DFT results

PBEsol on r2SCAN+rVV10 geometries run on rock-salt MgO, (111) film at -2% biaxial strain, space group R-3m, pseudocubic axes a ≤ b ≤ c (remark: not checked against measurements) finished: site-averaged aa component of the Mg Born effective charge tensor = 1.95 e, ⟨Z*bb⟩ of Mg = 1.95 e, average Born effective charge of Mg along the c axis = 1.95 e, site-averaged aa component of the O Born effective charge tensor = -1.95 e, ⟨Z*bb⟩ of O = -1.95 e, average Born effective charge of O along the c axis = -1.95 e
PBEsol on r2SCAN+rVV10 geometries run on rock-salt-structured MgO with Mg-site Be substitution (1 in 16 f.u.), (111) film clamped to the lattice of VN, space group Cm, pseudocubic axes a ≤ b ≤ c (remark: not checked against measurements) finished: site-averaged aa component of the Mg Born effective charge tensor = 1.95 e, ⟨Z*bb⟩ of Mg = 1.95 e, average Born effective charge of Mg along the c axis = 1.95 e, site-averaged aa component of the Be Born effective charge tensor = 2.06 e, ⟨Z*bb⟩ of Be = 2.06 e, average Born effective charge of Be along the c axis = 2.05 e
PBEsol on r2SCAN+rVV10 geometries run on rock-salt-structured MgO with Mg-site Be substitution (1 in 16 f.u.), (001) thin film at a biaxial misfit strain of +1%, Cm symmetry, a ≤ b in pseudocubic notation (remark: not checked against measurements) finished: site-averaged aa component of the Mg Born effective charge tensor = 1.97 e, ⟨Z*bb⟩ of Mg = 1.97 e, average Born effective charge of Mg along the c axis = 1.96 e, site-averaged aa component of the Be Born effective charge tensor = 2.00 e, ⟨Z*bb⟩ of Be = 2.00 e, average Born effective charge of Be along the c axis = 2.05 e
PBEsol on r2SCAN+rVV10 geometries run on rutile TiO2 with 1 Mg for Ti and 1 O vacancy in 8 formula units, lowest arrangement found, (110) film at +2% biaxial strain, space group P1, the ideal rutile cell's axes a ≤ b (remark: not checked against measurements; for one orientation of the dopants) finished: site-averaged aa component of the Mg Born effective charge tensor = 2.32 e, ⟨Z*bb⟩ of Mg = 2.36 e, average Born effective charge of Mg along the c axis = 2.40 e, site-averaged aa component of the Ti Born effective charge tensor = 5.23 e, ⟨Z*bb⟩ of Ti = 5.44 e, average Born effective charge of Ti along the c axis = 6.24 e
PBEsol on r2SCAN+rVV10 geometries run on rocksalt MgO, (111) film clamped to the lattice of TiN, space group R-3m, pseudocubic axes a ≤ b ≤ c (remark: not checked against measurements; functionals give different space groups) finished: site-averaged aa component of the Mg Born effective charge tensor = 1.97 e, ⟨Z*bb⟩ of Mg = 1.97 e, average Born effective charge of Mg along the c axis = 1.97 e, site-averaged aa component of the O Born effective charge tensor = -1.97 e, ⟨Z*bb⟩ of O = -1.97 e, average Born effective charge of O along the c axis = -1.97 e
PBEsol on r2SCAN+rVV10 geometries run on perovskite SrHfO3 with 1 Mg for Hf and 1 O vacancy in 8 formula units, lowest arrangement found, stress-free, space group P1, pseudocubic axes a ≤ b ≤ c (remark: not checked against measurements) finished: site-averaged aa component of the Mg Born effective charge tensor = 1.78 e, ⟨Z*bb⟩ of Mg = 2.45 e, average Born effective charge of Mg along the c axis = 2.46 e, site-averaged aa component of the O Born effective charge tensor = -2.57 e, ⟨Z*bb⟩ of O = -2.63 e, average Born effective charge of O along the c axis = -2.64 e
PBEsol on r2SCAN+rVV10 geometries run on rock-salt MgO with 4 Sr for Mg in 16 formula units, one quasi-random cell, stress-free, space group P1, pseudocubic axes a ≤ b ≤ c (remark: not checked against measurements) finished: site-averaged aa component of the Mg Born effective charge tensor = 2.05 e, ⟨Z*bb⟩ of Mg = 2.05 e, average Born effective charge of Mg along the c axis = 2.04 e, site-averaged aa component of the Sr Born effective charge tensor = 2.40 e, ⟨Z*bb⟩ of Sr = 2.40 e, average Born effective charge of Sr along the c axis = 2.57 e
PBEsol on r2SCAN+rVV10 geometries run on superlattice of alternating (001) layers of rock-salt MgO and BeO, (m, n) = (7, 1) cation planes, stress σ = 0, SG P21, apc ≤ bpc (remark: not checked against measurements; functionals give different space groups) finished: site-averaged aa component of the Mg Born effective charge tensor = 1.97 e, ⟨Z*bb⟩ of Mg = 1.97 e, average Born effective charge of Mg along the c axis = 1.96 e, site-averaged aa component of the Be Born effective charge tensor = 1.66 e, ⟨Z*bb⟩ of Be = 1.89 e, average Born effective charge of Be along the c axis = 2.11 e